Calculated properties

Within PET-MAD-S 1.6 (machine-learned potential), In2GaAsSb2 (space group P-4m2, tetragonal) is found to have a stiffness matrix element C44 of 33.19 GPa, a Poisson's ratio (Voigt–Reuss–Hill average) of 0.282, a Vickers hardness (empirical model) of 3.719 GPa, a speed of sound (longitudinal, polycrystalline) of 3.817 km s⁻¹, a transverse acoustic velocity v_T in polycrystalline form of 2.103 km s⁻¹ and a Debye characteristic temperature from elastic data of 222.8 K.
Within PET-MAD-S 1.6 (machine-learned potential), ordered Ta0.2Nb0.8N (space group P-6m2, hexagonal) is found to have a stiffness matrix element C44 of 204.8 GPa, a Poisson's ratio (Voigt–Reuss–Hill average) of 0.195, a speed of sound (longitudinal, polycrystalline) of 7.571 km s⁻¹, a transverse acoustic velocity v_T in polycrystalline form of 4.659 km s⁻¹ and a Debye characteristic temperature from elastic data of 690.1 K.
Within PET-OMAD-S (machine-learned potential), Ba2Au (space group R-3m, rhombohedral) is found to have a stiffness matrix element C44 of 7.02 GPa, a Poisson's ratio (Voigt–Reuss–Hill average) of 0.295, a speed of sound (longitudinal, polycrystalline) of 1.906 km s⁻¹, a transverse acoustic velocity v_T in polycrystalline form of 1.028 km s⁻¹ and a Debye characteristic temperature from elastic data of 95.35 K.
Within PET-OMAD-S (machine-learned potential), BaSrAg2Sb2 (space group P-3m1) is found to have a stiffness matrix element C44 of 24.94 GPa, a Poisson's ratio (Voigt–Reuss–Hill average) of 0.239, a speed of sound (longitudinal, polycrystalline) of 3.485 km s⁻¹, a transverse acoustic velocity v_T in polycrystalline form of 2.040 km s⁻¹ and a Debye characteristic temperature from elastic data of 219.6 K.
Within PBEsol, RbAgSe (space group P63/mmc) is found to have a stiffness matrix element C44 of 13.70 GPa, a Poisson's ratio (Voigt–Reuss–Hill average) of 0.270, a speed of sound (longitudinal, polycrystalline) of 3.248 km s⁻¹, a transverse acoustic velocity v_T in polycrystalline form of 1.824 km s⁻¹ and a Debye characteristic temperature from elastic data of 197.3 K.
Within Stillinger-Weber (force field), ordered CdS0.6Te0.4 (space group R3m, rhombohedral) is found to have a stiffness matrix element C44 of 26.98 GPa, a Poisson's ratio (Voigt–Reuss–Hill average) of 0.268, a speed of sound (longitudinal, polycrystalline) of 4.045 km s⁻¹, a transverse acoustic velocity v_T in polycrystalline form of 2.277 km s⁻¹ and a Debye characteristic temperature from elastic data of 247.9 K.
Within PET-OMat-S (machine-learned potential), Cr6ZnSi (space group P4/mmm, tetragonal) is found to have a stiffness matrix element C44 of 112.3 GPa, a Poisson's ratio (Voigt–Reuss–Hill average) of 0.190, a speed of sound (longitudinal, polycrystalline) of 5.793 km s⁻¹, a transverse acoustic velocity v_T in polycrystalline form of 3.585 km s⁻¹ and a Debye characteristic temperature from elastic data of 509.4 K.
MgPd2Ga (space group P4/mmm, tetragonal) was studied in SevenNet-l3i5 (machine-learned potential), where its stiffness matrix element C44 equals 38.64 GPa, its Poisson's ratio (Voigt–Reuss–Hill average) equals 0.396, its speed of sound (longitudinal, polycrystalline) equals 4.531 km s⁻¹, its transverse acoustic velocity v_T in polycrystalline form equals 1.878 km s⁻¹ and its Debye characteristic temperature from elastic data equals 253.9 K.